Computed values

## CsYbS2 (space group R-3m)
r²SCAN+rVV10 results
Fermi-level density of states g(EF) in the presence of SOC: 0.47 per eV per atom